First-principles data

According to rev-vdW-DF2, Pb substituting for W in free-standing monolayer 2H-WSe$_{2}$ (remark: a lower bound, as the guest's own compounds aren't counted; not checked against measurements) has a formation energy of the neutral defect under W-rich conditions, with μ_Pb referenced to fcc Pb of 5.15 eV and a formation energy of the neutral defect under Se-rich conditions, with μ_Pb referenced to fcc Pb of 3.67 eV.